First-principles data

We ran r2SCAN+rVV10 on a free-standing (101) film of 6 cation layers cut from anatase (I41/amd) TiO2 (2×1 cell, bare, doped with 1 Y for Ti and 1 interstitial H per 39 Å² cell, dopants in the outermost cation layer) (remark: not checked against measurements; the k-mesh can miss a band edge) and found that its ionisation energy at the face closer to the dopants is 6.17 eV, its E_vac − E_VBM at the far surface is 7.67 eV, its electron affinity E_ea of the film face nearer the dopant atoms is 3.56 eV, its far-side electron affinity is 5.07 eV and its calculated VBM–CBM gap (counting any surface states) is 2.61 eV.
We ran HSE06 ΔSCF on r2SCAN+rVV10 geometries on a surface O atom (bonded to H and 3 La, and to Zr of the adsorbate; donating an H bond to N; 0.1 Å below the adsorbate-free surface's top heavy atom) beside the adsorbed product of the step O-H* + Zr(NMe2)4 → O-Zr(NMe2)3* + HNMe2 on hydroxylated hexagonal La₂O₃(0001) surface at a coverage of 10.0 OH nm⁻² (0.83 nm⁻² coverage) (remark: its lab check passed, but had no case like this; one of several forms of this termination; the surface is metastable, as it has a lower form; the product may have lower forms; a little less sure, as it converged slowly) and found that its O 1s binding energy (referenced to the vacuum level of the adsorbate-free surface, calibrated to one measured line) is 534.11 eV.
We ran binary-encounter-Bethe (BEB) theory on G0W0 levels//ωB97X-D3(BJ) on gaseous SnH2Cl (name: chlorodihydridotin) (remark: not checked against measurements) and found that its total electron-impact ionization cross section at 70 eV is 8.68 Å², its total electron-impact ionization cross section at 100 eV is 8.01 Å², its total electron-impact ionization cross section at 200 eV is 5.87 Å², its total electron-impact ionization cross section at 500 eV is 3.24 Å² and its total electron-impact ionization cross section at 1000 eV is 1.91 Å².
We ran binary-encounter-Bethe (BEB) theory on G0W0 levels//ωB97X-D3(BJ) on gaseous SiCpF (name: (cyclopentadienyl)fluorosilicon) (remark: not checked against measurements) and found that its total electron-impact ionization cross section at 10 eV is 0.270 Å², its total electron-impact ionization cross section at 12 eV is 1.26 Å², its total electron-impact ionization cross section at 15 eV is 2.85 Å², its total electron-impact ionization cross section at 20 eV is 6.17 Å², its total electron-impact ionization cross section at 30 eV is 11.1 Å² and its total electron-impact ionization cross section at 50 eV is 15.2 Å².
We ran PBEsol (partly with r2SCAN force constants) + T-matrix and Boltzmann transport on interstitial As (Asᵢ) in 4H-SiC (4H polytype, defect charge 0, 1 unpaired electron, mean over directions) (remark: the same calculation in r2SCAN missed its lab check; leaves out scattering by the defect's spin or reorientation; rough, as it's largely extrapolated to long waves; from a small supercell, whose images affect the defect strongly; rough, as a distortion around the defect is nearly unstable) and found that its 300 K lattice thermal conductivity at a defect density of 1E21 cm-3 is 44.7 W m-1 K-1.
We ran B3LYP-D4/C-PCM on the seventh transition state in the aqueous cleavage of the Ge-O bond of Ge(OH)3-OSiH3 (a cluster model of SiGe's oxide) by oxalic acid (3 further explicit waters, etchant at 1 mol/L, associative path; at this point: Ge-O breaks) and found that its Ge–O distance to the leaving group is 2.523 Å and its imaginary frequency (absolute value) is 31 cm⁻¹.
When an In atom (bonded to 5 O; 3.79 Å from the defect) at interstitial H (charge -1; as H on metal; nearest metals Ga at 1.5 Å, Ga at 1.7 Å, Ga at 2.9 Å, In at 3.0 Å and In at 3.3 Å) in amorphous InGaO_x (In/Ga = 1/1) is calculated with LAK on r2SCAN geometries (remark: such values missed their lab check, which had only other elements; a learned potential made the glass; usually not the lowest form at this charge), the ¹¹⁵In nuclear quadrupole coupling constant (C_Q) is 157 MHz.
When the reaction Ti(C6H6)2* → Ti(cyclo[CCHCHCHCHCH])(C6H6)* + H* on Si-terminated C54-TiSi2(111) precovered with 5.5 I per nm² (lateral cell area: 1.82 nm²) is calculated with RPBE//rev-vdW-DF2 (remark: the barrier may be too low, as DFT didn't follow the whole path; it binds differently on the clean surface), the ΔΔE_TS (covered − clean, each vs. gas phase) is 0.95 eV.
When the second transition state in the aqueous cleavage of the Si-C bond of Si(OH)F2-CH3 (a cluster model of a low-k organosilicate) by F⁻ with NH4⁺ (3 further explicit waters, etchant at 1 mol/L, its parts already together, associative path; at this point: Si-O forms and 2 H transfers) is calculated with B3LYP-D4/C-PCM, the Si–C distance to the leaving group is 1.918 Å, the imaginary frequency (absolute value) is 254 cm⁻¹, the d(Si–O) of the forming bond is 1.822 Å and the ∠(incoming group···central atom–leaving group) is 94 degrees.
We ran optB86b-vdW on r2SCAN geometries on Cr at the W position (Cr_W) in tungsten nitride W₂N in #141 (remark: not checked against measurements; the host's order may not be its lowest) and found that its Cr impurity formation energy, referenced to bulk Cr and bulk W is -0.35 eV.
When Ta6 cluster adsorbed on clean TaC(100) (best structure from the search, no reaction with the substrate) is calculated with r2SCAN+rVV10 (remark: this method missed its lab check; the intact adatom is only metastable; a larger cell may hold a lower, longer shape; the program warned about an electronic state), the cluster binding energy per atom vs. separated adatoms on the surface (positive = bound) is 1.86 eV and the E_(N−1) + E_1 − E_N (adsorbed clusters and isolated adatom) is 2.77 eV.
When the etch step (*Si)2(*SiCl)SiCl + CF3(g) → (*Si)(*SiCl)SiCl(CF3) + *Si• (CF3• breaking the Si-Si back bond) on (2×1) Si(100) with one chlorine atom chemisorbed on each atom of the surface dimers (1.18 nm² slab model) is calculated with HSE06-D3(BJ)//r2SCAN+rVV10 (remark: its k-points omit Γ, so the gap may be too wide), the calculated band gap of the thin slab before the reaction step, including surface states is 1.95 eV, the slab valence band maximum (VBM) including surface states, relative to vacuum, before reaction is -6.55 eV, the vacuum-referenced lowest unoccupied eigenvalue of the slab prior to the step is -4.60 eV, the calculated transition-state bandgap of the thin slab with surface states is 1.50 eV and the calculated gap between the highest occupied and lowest unoccupied levels of the thin slab with adsorbed products, including surface states is 0.80 eV.
When a W atom (bonded to 1 H at 1.86 Å and 5 Se at 2.50 to 2.53 Å; bonded to the added H; 3.1 Å into the monolayer WSe2 from the other interface) at a Se vacancy with added 2 H (charge -1; spin moment 1 μB; 2.0 Å into the monolayer WSe2 from the interface) in a stack of 1L WSe₂ covered by amorphous HfO₂ is calculated with r2SCAN ΔSCF on HSE06+D3(BJ) geometries (remark: atoms' shifts narrowly missed their lab check; one small model of the interface; the mean of any spin-split line), the W 4f BE shift with respect to the mean line of pristine 1L WSe₂ is -0.50 eV.
We ran RPBE on r2SCAN geometries on substitutional Ge on the W site in amorphous WSi₂ (averaged over the different sites) (remark: not checked against measurements; a learned potential made the glass; other atoms move most in some hops; some hops differ from the host atom's; only 2 sites gave a value; sites were chosen for an easy hop of the host's atom) and found that its E_a(vacancy hop) − E_a(W self-hop), from barrier difference minus vacancy binding is -1.60 eV.
When Cl diffusion along the Σ13 (510)[001] symmetric tilt grain boundary in bcc Mo is calculated with DFT (PBEsol) (remark: the same calculation in r2SCAN missed its lab check), the segregation energy relative to the most stable site in bulk Mo (negative = favourable) is -2.24 eV.
When the reaction PH3(g) + Cl* → PH2* + HCl(g) (exchange with a surface group; the molecule's H atom bonds to the surface group's Cl atom, and the rest of the molecule stays on the surface) at a surface Ga atom on otherwise clean GaAs(111)A (2×2) (neighbouring As capped by H, 1.66 nm² simulation cell) is calculated with transition-state theory on r2SCAN+rVV10 (remark: not checked against measurements; the products lie above the transition state; the saddle may be that of another motion), the log rate (base 10, s⁻¹ per free site) with the gas at 1 Torr as the initial state, at 400 °C is -3.8, the log rate (base 10, s⁻¹ per free site) with the gas at 1 Torr as the initial state, at 550 °C is -2.4, the log rate (base 10, s⁻¹ per free site) with the gas at 1 Torr as the initial state, at 700 °C is -1.4, the log10 k_ads→TS (k in s⁻¹) at 400 °C is 1.3, the log10 k_ads→TS (k in s⁻¹) at 550 °C is 3.5 and the log10 k_ads→TS (k in s⁻¹) at 700 °C is 5.0.
We ran HSE06 at r2SCAN's lattice on O at the N position neighboring Be at the Al position (O_N–Be_Al) in aluminum nitride AlN (q = 0, point group Cs) and found that its ⟨d(Be–N)⟩ over 3 N neighbors of the defect Be is 1.721 Å and its ⟨d(O–Al)⟩ over 3 Al neighbors of the defect O is 1.852 Å.
When the surface reaction CHC(O)CC(O)O(ads) + O(ads) → CC(O)CC(O)O(ads) + OH(ads) on Ir(100) is calculated with RPBE//rev-vdW-DF2 (remark: not checked against measurements), the energy change of the surface reaction, each species adsorbed on its own is 0.19 eV.
When an isolated slab with 8 metal-atom layers built from bulk Fm-3m ZrO₂ in the (110) orientation (each surface carrying 3 added H₂O per 36 Å²) is calculated with one-shot HSE06 on r2SCAN+rVV10 orbitals and geometries (remark: not checked against measurements; the film left that phase as it relaxed, and what it became depends on the search; some molecules are loosely bound and turn easily; sensitive to the arrangement of H; the k-mesh can miss a band edge), the IE (higher-E_vac face) is 7.93 eV, the ionization energy (IE) on the side with the lower vacuum energy is 6.67 eV, the χ (face with higher E_vac) is 2.18 eV and the electron affinity of the surface with the lower vacuum level is 0.92 eV.
We ran DFT (r2SCAN) on an O atom (bonded to 3 In and 1 Ga; 2.87 Å from the defect) at an O vacancy (charge +2; the missing O was bonded to 3 In and 1 Ga; nearest metals Ga at 2.3 Å, In at 2.6 Å, In at 2.6 Å, In at 2.6 Å and Zn at 2.7 Å) in amorphous In-Ga-Zn oxide (In:Ga:Zn = 4:1:1) (remark: not checked against measurements; a learned potential made the glass; without the cell's charged background, about 0.2 eV higher per unit of positive charge; with the core hole its sign may differ) and found that its initial-state chemical shift of the O 1s binding energy from its mean in the defect-free film is 0.35 eV and its change in the atom's initial-state O 1s binding energy on introducing the defect is 0.14 eV.
When one Au atom on free-standing monolayer 1H-MoS2 with two S vacancies, one in each face and as close as they can be, at 6% biaxial tension is calculated with rev-vdW-DF2 on r2SCAN+rVV10 geometries (remark: not checked against measurements; leaving the opening costs more), the E_b for penetration through the sheet, from the landing site is 0.25 eV.
We ran DD-r2SCAN on Sc on Hf's site next to interstitial H in HfZrO4 in Pc (an ordered alloy, in its lowest form at each charge) (remark: not checked against measurements) and found that its (0/2−) CTL above the VBM is 4.60 eV, its dε(0/-2)/dP, referenced to the VBM is 9 meV/GPa and its pressure coefficient of the depth of the (0/-2) charge transition level below the conduction band edge is 5 meV/GPa.
When the etch step *SnF + HF(g) → *SnF-F + H (on 1 O) (HF splitting its H-F bond; once the site has reacted with 1 HF) on bare (110) surface of rutile SnO₂ (1.29 nm² slab model) is calculated with r2SCAN+rVV10 (remark: sensitive to the slab's thickness), the shift in the cell's outward dipole moment in the adsorbed-product state, referenced to the surface before the step is 0.04 e Å.
We ran DFT (r2SCAN) on an In atom (with a share of the trapped electrons; neighbours O at 2.18, 2.21, 2.22 and 2.22 Å; H at 2.14 Å; nearest metal Ga at 2.60 Å; 1.55 Å from the defect) at an O vacancy holding one H (charge -1; as H on metal; the missing O was bonded to 1 In, 2 Ga and 1 Zn; nearest metals In at 1.6 Å, Ga at 2.0 Å, Ga at 2.1 Å, Zn at 2.7 Å and Ga at 3.5 Å) in a-In–Ga–Zn–O with cation ratio In:Ga:Zn = 2:3:1 (remark: such values missed their lab check, which had only other elements; a learned potential made the glass; it may ionize in a larger cell; metals trap two of the electrons, and in HSE06 such forms are almost never as stable as charge +1) and found that its ¹¹⁵In nuclear quadrupole coupling constant (C_Q) is -230 MHz and its EFG asymmetry parameter η is 0.55.
When the band of the antisymmetric deformation of CH3 bonded to N (the higher in wavenumber of 2 such; 2 modes per cell) at the reacting site after the step SiMe3(NMe2) → SiMe3* + NMe2* on bare W(110) surface (A_cell = 1.1 nm²) is calculated with r2SCAN+rVV10 (remark: such values missed their lab check in r2SCAN+rVV10; the product may have lower forms), the lowest harmonic normal-mode frequency within the band is 1464 cm⁻¹ and the ν̃_harm of the band's highest-wavenumber component is 1476 cm⁻¹.
When the reaction Ga-N-H* + TiCl4 → Ga-N-TiCl3* + HCl (next cycle's ligand exchange; following N-H* + GaMe3 → N-GaMe2* + CH4 and then N-GaMe2* + NH3 → N-GaMe(NH2)* + CH4 and then N-GaMe(NH2)* + NH3 → N-Ga(NH2)2* + CH4; the grafted Ga is bonded to one N and one NH2 of the surface) on β-Si3N4(0001) with 6.0 NH2 and 6.0 NH per nm² (1.50 nm² cell) is calculated with r2SCAN+rVV10 (remark: this method missed its lab check on barriers; a higher saddle may lie on the way; the path ends above the lowest product, and the step's own rise may be far lower), the overall energy barrier including desorption (largest rise from any state to a subsequent one) is 1.94 eV.
When gaseous GaMe2(iBu) (name: isobutyldimethylgallium) is calculated with binary-encounter-Bethe (BEB) theory on G0W0 levels//ωB97X-D3(BJ) (remark: not checked against measurements), the total electron-impact ionization cross section at 10 eV is 0.143 Å², the total electron-impact ionization cross section at 12 eV is 0.754 Å², the total electron-impact ionization cross section at 15 eV is 2.98 Å², the total electron-impact ionization cross section at 20 eV is 8.09 Å², the total electron-impact ionization cross section at 30 eV is 15.2 Å² and the total electron-impact ionization cross section at 50 eV is 20.8 Å².
When the reaction Co* + 2 F* + HCl(g) → Co vacancy + CoFCl(g) + HF(g) at a top Co atom (originally bonded to 5 F) on CoF₂(110) facet (A = 1.25 nm² per surface cell) is calculated with RPBE//r2SCAN+rVV10 (remark: r2SCAN+rVV10 missed its lab check on which materials etch; its electronic state is in doubt), the energy of the overall reaction per atom removed is 1.49 eV.
We ran HISS on an O-vacancy center near the interface of a nitrided SiO₂ gate dielectric on polar-oriented 4H-SiC (5.6 Å into the amorphous SiO2 from interface 1, the Si face, (0001), of 4H-SiC against nitrided SiO2, total charge 0, reaction: Si-Si + H2O → Si-OH + H-Si) (remark: one path at one site in one model; may include a change elsewhere in the stack; not checked against measurements) and found that its E_IS relative to neutral site + H₂O(g) is -0.11 eV, its transition-state energy relative to the isolated neutral site and gas-phase H₂O is 1.05 eV and its energy of the final state with respect to the neutral site plus free H₂O is -2.60 eV.
When N trapped at a vacancy of C in W2C in P-31m (the lowest of the inequivalent C sites, N next to 6 W) is calculated with DFT (r2SCAN) (remark: not checked against measurements; the lowest interstitial has a host atom off its site, which may take a high barrier to reach; in the undisturbed crystal it would dissolve less, bind to vacancies more strongly and perhaps move faster; includes the vacancy's move to another kind of site), the interstitial N–vacancy binding energy without zero-point correction (positive = attractive) is 1.14 eV and the E_b of interstitial N to the vacancy (with ZPE, E_b > 0 for attraction) is 1.13 eV.
When substitutional Zn on the Ga site at the Sb-core 30° Shockley partial in gallium antimonide GaSb in #216 (Burgers vector 1/6⟨112⟩, line along ⟨110⟩, glide plane (111), core structure: glide set, with its core atoms paired along the line, one defect per 17.3 Å of line) is calculated with HSE06 on r2SCAN geometries (remark: the same calculation in r2SCAN missed its lab check in Si; includes the potential of a charged line, which depends on the cell; an electronic state is unsure), the dislocation binding energy for a Fermi level 0.1 eV above the valence band maximum, positive if attractive is 0.29 eV and the dislocation binding energy for a Fermi level 0.65 eV above the valence band maximum, positive if attractive is 0.29 eV.
We ran DFT (r2SCAN) on an O atom (bonded to 4 Zn; 2.84 Å from the defect) at an O vacancy holding one H (charge +1; as H on metal; the missing O was bonded to 4 Zn; nearest metals Zn at 1.9 Å, Zn at 2.0 Å, Zn at 2.0 Å, Zn at 2.6 Å and In at 3.0 Å) in amorphous InZnO_x (In/Zn = 1/5) (remark: not checked against measurements; a learned potential made the glass; without the cell's charged background, about 0.2 eV higher per unit of positive charge; with the core hole its sign may differ) and found that its initial-state chemical shift of the O 1s binding energy from its mean in the defect-free film is -0.09 eV and its change in the atom's initial-state O 1s binding energy on introducing the defect is 0.26 eV.